Computed values

Crystal & Space group & Case & Theory & Remark & Excess energy with respect to bulk at 0 K [eV per atom] & Energy relative to bulk, normalised to the nominal surface area (T = 0 K) [J/m^2] \\
\hline
Pt2Al3 & P-3m1 & free-standing 0.52 nm thick (0001) film, 5 atomic layers, both faces Al-terminated and cut 0.97 Å above the next Pt layer & RPBE on rescaled r2SCAN geometries & not checked against measurements & 0.502 & 1.28 \\